| Formula | Space group | Case | Method | Remark | Result |
|---|---|---|---|---|---|
| one K atom on a free-standing pristine MoS2 monolayer with the trigonal prismatic 1H structure | - | - | rev-vdW-DF2 on r2SCAN+rVV10 geometries | the same calculation in r2SCAN+rVV10 missed its lab check | −ΔE_ads at the most stable site, relative to the free atom 1.62 eV; penetration transition-state energy vs. free atom 8.74 eV |
| one Ni atom on free-standing pristine monolayer 1H-NbS2 | - | - | RPBE on rev-vdW-DF2 geometries | the same calculation in r2SCAN+rVV10 missed its lab check | −ΔE_ads at the most stable site, relative to the free atom 3.72 eV; penetration transition-state energy vs. free atom -1.31 eV |
| single copper adatom on suspended monolayer GaS without defects | - | - | HSE06+rVV10 on r2SCAN+rVV10 geometries | the same calculation in r2SCAN+rVV10 missed its lab check | −ΔE_ads at the most stable site, relative to the free atom 1.09 eV |
| single Ca atom on freestanding h-BN monolayer with a 21.8° tilt grain boundary of pentagon-heptagon (5-7) pairs containing N-N bonds | - | - | HSE06+rVV10 on r2SCAN+rVV10 geometries | the same calculation in r2SCAN+rVV10 missed its lab check | −ΔE_ads at the most stable site, relative to the free atom 1.75 eV; penetration transition-state energy vs. free atom 2.49 eV; ΔE at the most stable site, relative to an adatom on the defect-free sheet -1.53 eV; energy difference between the penetration transition state and an adatom on the pristine sheet, positive if the transition state is higher 2.71 eV |
| Rh | Fm-3m, no. 225 | O–O interstitial–interstitial complex, 108-site cell, d(O–O) = 2.65 Å, 1 host neighbor in common, CN(O–Rh) = 4 for each | RPBE on rescaled r2SCAN geometries | not checked against measurements; the interaction reaches far, so further shells and periodic images may matter | binding energy E_b (positive values indicate an attractive interaction) 0.067 eV |
| Cu | Fm-3m, no. 225 | interstitial B paired with Ti substituting for Cu, 108-site cell, d_pair = 2.59 Å, 3 host neighbors in common, CN(B–Cu) = 6 | DFT (r2SCAN) | not checked against measurements; the lone B has another site of nearly the same energy | binding energy E_b (positive values indicate an attractive interaction) 0.267 eV |
| single W atom on free-standing pristine h-BN monolayer | - | - | RPBE on r2SCAN+rVV10 geometries | the same calculation in r2SCAN+rVV10 missed its lab check | −ΔE_ads at the most stable site, relative to the free atom -0.12 eV; penetration transition-state energy vs. free atom 3.89 eV |
| single Li atom on suspended monolayer h-BN with a B monovacancy, 2% biaxial tension applied | - | - | HSE06+rVV10 on r2SCAN+rVV10 geometries | the same calculation in r2SCAN+rVV10 missed its lab check | −ΔE_ads at the most stable site, relative to the free atom 4.99 eV; penetration transition-state energy vs. free atom -3.61 eV; ΔE at the most stable site, relative to an adatom on the defect-free sheet -4.85 eV; energy difference between the penetration transition state and an adatom on the pristine sheet, positive if the transition state is higher -3.47 eV |
| single Na atom on freestanding monolayer h-BN with a tetravacancy (one N and its three nearest neighbours missing) | - | - | HSE06+rVV10 on r2SCAN+rVV10 geometries | the same calculation in r2SCAN+rVV10 missed its lab check | −ΔE_ads at the most stable site, relative to the free atom 4.06 eV; penetration transition-state energy vs. free atom -3.92 eV; ΔE at the most stable site, relative to an adatom on the defect-free sheet -3.93 eV; energy difference between the penetration transition state and an adatom on the pristine sheet, positive if the transition state is higher -3.78 eV |
| lone Re atom on a substrate-free pristine 1T-SnS2 single layer | - | - | HSE06+rVV10 on r2SCAN+rVV10 geometries | the same calculation in r2SCAN+rVV10 missed its lab check; may not be converged; a second code binds it more weakly | −ΔE_ads at the most stable site, relative to the free atom 7.01 eV; penetration transition-state energy vs. free atom -2.95 eV |
| single Ni atom on suspended 1H-MoS2 monolayer with a nearest opposite-face pair of S vacancies at 6% biaxial tension | - | - | RPBE on r2SCAN+rVV10 geometries | the same calculation in r2SCAN+rVV10 missed its lab check | −ΔE_ads at the most stable site, relative to the free atom 3.93 eV; ΔE at the most stable site, relative to an adatom on the defect-free sheet -1.07 eV |
| one Rh atom on free-standing pristine hexagonal bilayer SiO2 | - | - | rev-vdW-DF2 on r2SCAN+rVV10 geometries | the same calculation in r2SCAN+rVV10 missed its lab check | −ΔE_ads at the most stable site, relative to the free atom 0.84 eV; penetration transition-state energy vs. free atom -0.61 eV |